Calculated properties

| Crystal | Space group | System | Theory | Remark | Result |
|---|---|---|---|---|---|
| Ca₄Sr₃ | I4/mmm | (101) slab, 9.0 Å film | HSE | - | theoretical band-gap energy 0.0 eV |
| InGaAsSb | P2221 | (110) surface, 4.3 Å film | r²SCAN+rVV10+SOC | - | IP 5.2 eV |
| Zn₅Cu₄Ba₂ | C2/m | - | r²SCAN | - | average DOS within approximately ±0.4 eV of the Fermi level 0.443 states/eV per atom |
| Zn₃S₂Se | P4̄m2 | N_S defect (site 2 of 2), 1 in 16 | r²SCAN | - | a 3.842 angstrom; unit-cell parameter c 16.38 angstrom; average distance from the dopant site to its 4 nearest neighbors 1.962 angstrom; change in cell volume per atom -2.114 % |
| ordered KI₀.₂₅Cl₀.₇₅ | Pm3̄m | - | GGA-PBEsol | - | longitudinal acoustic velocity (polycrystalline average) 3.413 km/s; transverse wave speed cT in a polycrystalline solid 1.897 km/s; Debye temperature from elastic constants 194.3 K |
| Ga₇P₂Sb₅ | Cm | Zn_Ga defect (site 1 of 7), 1 in 21 | SOGGA11 | - | theoretical E_LUMO − E_HOMO 0.000 eV |
| FeCoP4 | P2/m | neutral Co vacancy, 24-atom cell | r²SCAN | - | average DOS within approximately ±0.4 eV of the Fermi level 0.264 states/eV per atom; spin polarization ratio near the Fermi energy 18.36 %; net magnetic moment of the simulation cell (spin only) 2.301 μB; maximum local spin moment 0.644 μB |
| Fe2Co | Fmmm | (001) surface, 17.8 Å film | GGA-PBEsol | - | total magnetic moment per atom 2.3 μB per atom |
| PtRuO₄ | P2₁/c | - | GGA-PBEsol | - | average DOS within approximately ±0.4 eV of the Fermi level 0.479 states/eV per atom; GH 88.36 GPa; Hill-averaged Young's modulus 238.8 GPa; Poisson's ratio (Voigt–Reuss–Hill average) 0.351; longitudinal acoustic velocity (polycrystalline average) 6.380 km/s; transverse wave speed cT in a polycrystalline solid 3.056 km/s |
| VRu2Ga | Fm-3m | Mn substituting for Ru, 1 in 16 | DFT-LDA | doubtful: it includes the strain energy of another functional's geometry | substitution energy E_sub 0.5 eV |
| GeO2 | Pnma | (100) surface, 9.7 Å film | MACE-MPA-0+D3(BJ) (machine-learned potential) | - | surface energy γ 1.5 J m-2 |
| MoVSi | P6̄2m | - | PET-OMat-S (machine-learned potential) | without LO-TO splitting | top zone-centre optical mode 481 1/cm |